DFT results

- 3R-TaS2 in R3m, #160, (0001) face: vdW-DF3-opt2 surface energy σ 0.2 J m⁻²
- La7 O24 Sc8 Th1 in P1, #1: DFT (r2SCAN) K0 153 GPa
- Au2SnWO6 in C2: DFT (r2SCAN) modulus of rigidity (G) 23 GPa, Young's modulus E 61 GPa
- Ba6 O14 Ru3 in P3, #143: DFT (r2SCAN) K0 42 GPa
- BaCaO2 in Pnma: r2SCAN0 volume per atom 17 A^3/atom
- La3 Se6 Y1 in R-3, #148: DFT (r2SCAN) computed band gap 2.7 eV
- Ca2 Cs1 Li1 O10 Re2 in P2_1, #4: DFT (r2SCAN) formation energy -2.3 eV per atom
- N2 Ni1 O6 in P2_1/c, #14, (011) face: r2SCAN+U+rVV10 surface energy σ 0.4 J m⁻²
- Mn2Si3 in P-4c2: DFT (r2SCAN) net spin moment 0.4 μB/atom
- Li1 O21 S1 Ta5 Zn5 in Cc, #9: r2SCANh computed band gap 4.9 eV
- Pb1 Pd4 in I4/m, #87, (121) face: the study of adsorption in HSE06 (starting from r2SCAN's structures) ΔE_H* (HSE06) -0.67 eV, ΔE_S* (HSE06) -1.10 eV, difference in adsorption energies (H minus S) at the HSE06 level 0.44 eV
- Ga1 In1 Se3 in R3m, #160: r2SCAN+rVV10 modulus of rigidity (G) 20 GPa, Young's modulus E 51 GPa
- Al2 Ca1 Mg1 N6 Si2 in Pc, #7: DFT (r2SCAN) modulus of rigidity (G) 108 GPa, Young's modulus E 272 GPa
- Bi1 Ca1 Na1 O6 W1 in Pna2_1, #33: DFT (r2SCAN) volume per atom 16 A^3/atom
- Bi6 Na5 Te12 in R-3m, #166: r2SCAN+rVV10 volume per atom 33 A^3/atom
- Hf4Ge2N3 in P-3m1, (01-15) surface: DFT (r2SCAN) surface energy σ 1.3 J m⁻²
- B9 Mo2 P13 in R3m, #160, (11-20) face: DFT (r2SCAN) surface energy σ 2.0 J m⁻²
- Hg4 S1 Se3 in I-42m, #121: r2SCAN+rVV10 mass per unit volume 7.91 g cm⁻³, formation energy ΔEcp relative to the most competing phases 31 meV per atom, atomisation energy per atom 1.99 eV per atom, density of states at the Fermi energy 0.01 per eV per atom
- KCa4Ni4Ru8P12 in Cmmm: DFT (r2SCAN) mean specific surface energy of the Wulff polyhedron 0.47 J m⁻², fraction of the Wulff shape covered by the predominant {hkl} family 76 %, flatness of the equilibrium crystal habit 6.78, elongation of the equilibrium crystal habit 1.01, sphericity Ψ of the equilibrium particle shape 0.54, energy of formation of a 5 nm nanocrystal -0.746 eV per atom
- stannite Cu2CdGeSe4 in I-42m, #121: r2SCAN+rVV10 volume per atom 23 A^3/atom
- BeSnP2 in Pna21: r2SCAN+rVV10 mass per unit volume 4.00 g cm⁻³, formation energy ΔEcp relative to the most competing phases 7 meV per atom, atomisation energy per atom 3.91 eV per atom
- Dy1 Rb1 Te2 in R-3m, #166: r2SCAN+rVV10 formation energy -1.6 eV per atom
- O5 Sn2 Sr1 in Cmcm, #63: hybrid DFT (HSE06) volume per atom 14 A^3/atom
- AgC4N3 in Ima2: r2SCAN+rVV10 mass per unit volume 2.77 g cm⁻³, formation energy ΔEcp relative to the most competing phases 523 meV per atom, atomisation energy per atom 5.54 eV per atom
- O6 Ta1 Ti1 Tl1 in P2_1/c, #14: r2SCAN+U volume per atom 12 A^3/atom
- Ge1 Sc6 Te5 in C2/m, #12: r2SCAN+rVV10 net spin moment 0.0 μB/atom
- La4 Mg1 Ni1 in F-43m, #216, (511) face, spin polarization neglected: DFT (PBEsol) surface energy σ 0.9 J m⁻²
- Li2YSiN3 in C2/m: r2SCAN+U ΔSCF, scaled to measurement (remark: in a strongly distorted host) estimated E_abs (Ce³⁺, lowest 4f→5d) 2.16 eV
- La3 Li1 Sn1 Te3 in Pm-3m, #221: r2SCAN+rVV10 mass per unit volume 5.69 g cm⁻³, formation energy ΔEcp relative to the most competing phases 21 meV per atom, atomisation energy per atom 4.68 eV per atom, density of states at the Fermi energy 0.05 per eV per atom
- Mo3 N4 in P6_3mc, #186: DFT (r2SCAN) volume per atom 11 A^3/atom
- La1 Pt1 Sb1 in F-43m, #216: DFT (r2SCAN) mass per unit volume 9.47 g cm⁻³, formation energy ΔEcp relative to the most competing phases 43 meV per atom, atomisation energy per atom 5.35 eV per atom
- B1 Li1 O6 Si2 in C2, #5: DFT (r2SCAN) net spin moment 0.0 μB/atom